Calculated properties

r2SCAN+rVV10 with HSE06 band edges run on K3Na2SnP3 (Cmce), P-site C (C_P), Wyckoff site 8f, x = 0, y = 0.2, z = 0.41 finished: number of unpaired electrons per defect of charge +2 = 1, number of unpaired electrons per defect of charge +1 = 0.00, number of unpaired electrons per defect of charge 0 = 1, number of unpaired electrons per defect of charge -1 = 0.00
r2SCAN+rVV10 with HSE06 band edges run on AgGaP2Se6 (P-31c), Se-site I (I_Se) finished: number of unpaired electrons per defect of charge +1 = 0.00, number of unpaired electrons per defect of charge 0 = 1, number of unpaired electrons per defect of charge -1 = 0.00
r2SCAN with HSE06 band edges run on KCuZrSe3 (Cmcm), Zr antisite on the Cu site (Zr_Cu) finished: number of unpaired electrons per defect of charge +3 = 0.00, number of unpaired electrons per defect of charge +2 = 1, number of unpaired electrons per defect of charge +1 = 0.00
r2SCAN+rVV10 with HSE06 band edges run on CaAs (P-62m), Ca vacancy, site 3g at 0.65 0 0.5 (remark: further charges may be stable) finished: number of unpaired electrons per defect of charge -1 = 1
r2SCAN with HSE06 band edges run on Sr2MgUO6 (P21/c), O-site N (N_O), Wyckoff position 4e at (0.18, 0.21, 0.46) (remark: further charges may be stable) finished: number of unpaired electrons per defect of charge +3 = 0.00, number of unpaired electrons per defect of charge +2 = 1, number of unpaired electrons per defect of charge 0 = 1, number of unpaired electrons per defect of charge -1 = 0.00
r2SCAN with HSE06 band edges run on Cu10Te4S13 (Cm), vacant Te site (Va_Te), position 2a, x/a = 0.7, y/b = 0, z/c = 0.47 (remark: further charges may be stable) finished: number of unpaired electrons per defect of charge +1 = 1, number of unpaired electrons per defect of charge 0 = 0.00
r2SCAN+rVV10 with HSE06 band edges run on hexagonal cadmium telluride, Te self-interstitial (Te_i) finished: number of unpaired electrons per defect of charge +1 = 1, number of unpaired electrons per defect of charge 0 = 0.00
r2SCAN with HSE06 band edges run on Cu2WO4 (P-1), O-site Cl (Cl_O), crystallographic site 2i, (x, y, z) = (0.49, 0.45, 0.66) finished: number of unpaired electrons per defect of charge +1 = 0.00, number of unpaired electrons per defect of charge 0 = 1, number of unpaired electrons per defect of charge -1 = 0.00
r2SCAN with HSE06 band edges run on Sr3O(CO4) (I4/mcm), Sr-site Y (Y_Sr), Wyckoff site 8h, x = 0.18, y = 0.68, z = 0 finished: number of unpaired electrons per defect of charge +1 = 0.00, number of unpaired electrons per defect of charge 0 = 1, number of unpaired electrons per defect of charge -1 = 0.00
r2SCAN+rVV10 with HSE06 band edges run on C6H12O2 (P-1), O-site Cl (Cl_O), crystallographic site 2i, (x, y, z) = (0.37, 0.2, 0.49) finished: number of unpaired electrons per defect of charge +1 = 0.00, number of unpaired electrons per defect of charge 0 = 1, number of unpaired electrons per defect of charge -1 = 0.00
r2SCAN with HSE06 band edges run on R-niobium pentoxide, Nb-site Ti (Ti_Nb) finished: number of unpaired electrons per defect of charge +2 = 1, number of unpaired electrons per defect of charge +1 = 0.00, number of unpaired electrons per defect of charge -1 = 0.00
r2SCAN with HSE06 band edges run on chalcopyrite cadmium silicon phosphide, P self-interstitial (P_i) finished: number of unpaired electrons per defect of charge +2 = 1, number of unpaired electrons per defect of charge +1 = 0.00, number of unpaired electrons per defect of charge 0 = 1, number of unpaired electrons per defect of charge -1 = 0.00
r2SCAN with HSE06 band edges run on aluminum vanadate (C2/m), Al-site Si (Si_Al) (remark: further charges may be stable) finished: number of unpaired electrons per defect of charge +1 = 0.00, number of unpaired electrons per defect of charge 0 = 1
r2SCAN with HSE06 band edges run on lithium orthoantimonate (P2/c), vacant Li site (Va_Li), crystallographic site 2f, (x, y, z) = (0.5, 0.89, 0.25) (remark: further charges may be stable) finished: number of unpaired electrons per defect of charge 0 = 1, number of unpaired electrons per defect of charge -1 = 0.00
r2SCAN with HSE06 band edges run on orthorhombic yttrium cobaltite, O-site N (N_O), Wyckoff position 8d at (0.2, 0.55, 0.69) finished: number of unpaired electrons per defect of charge +1 = 0.00, number of unpaired electrons per defect of charge 0 = 1, number of unpaired electrons per defect of charge -1 = 0.00
r2SCAN with HSE06 band edges run on Mg3Al14O24 (Cm), vacant Al site (Va_Al), Wyckoff site 4b, x = 0.0, y = 0.25, z = 0.38 finished: number of unpaired electrons per defect of charge -2 = 1, number of unpaired electrons per defect of charge -3 = 0.00
r2SCAN with HSE06 band edges run on Ba4Nb2TeO12 (R3m), Ti on Nb's site, site 3a at 0 0 0.29 finished: number of unpaired electrons per defect of charge +1 = 0.00, number of unpaired electrons per defect of charge 0 = 1, number of unpaired electrons per defect of charge -1 = 0.00
r2SCAN with HSE06 band edges run on kesterite Cu2ZnGeS4 (I-4), Cu on Zn's site (remark: further charges may be stable) finished: number of unpaired electrons per defect of charge 0 = 1, number of unpaired electrons per defect of charge -1 = 0.00
r2SCAN+rVV10 with HSE06 band edges run on W2MoSe2S4 (P-6m2), Re on W's site (remark: further charges may be stable) finished: number of unpaired electrons per defect of charge +1 = 0.00, number of unpaired electrons per defect of charge 0 = 1
r2SCAN with HSE06 band edges run on palladium sulfate (C2/c), Pd-site Co (Co_Pd) (remark: further charges may be stable) finished: number of unpaired electrons per defect of charge 0 = 3
r2SCAN with HSE06 band edges run on chalcopyrite zinc silicon phosphide (I-42d), vacant P site (Va_P) finished: number of unpaired electrons per defect of charge +1 = 0.00, number of unpaired electrons per defect of charge 0 = 1, number of unpaired electrons per defect of charge -1 = 0.00
r2SCAN with HSE06 band edges run on AgSnO(PO4) (C2/c), O-site F (F_O), Wyckoff position 4e at (0, 0.08, 0.25) finished: number of unpaired electrons per defect of charge +1 = 0.00, number of unpaired electrons per defect of charge 0 = 1, number of unpaired electrons per defect of charge -1 = 0.00
r2SCAN+rVV10 with HSE06 band edges run on C8H4F3N (P21/c), vacant F site (Va_F), Wyckoff position 4e at (0.2, 0.61, 0.25) (remark: further charges may be stable) finished: number of unpaired electrons per defect of charge +1 = 0.00, number of unpaired electrons per defect of charge 0 = 1
r2SCAN+rVV10 with HSE06 band edges run on Li3TlTiS4 (P-43m), Ti vacancy (remark: further charges may be stable) finished: number of unpaired electrons per defect of charge +2 = 0.00, number of unpaired electrons per defect of charge +1 = 1, number of unpaired electrons per defect of charge 0 = 0.00, number of unpaired electrons per defect of charge -2 = 0.00, number of unpaired electrons per defect of charge -4 = 0.00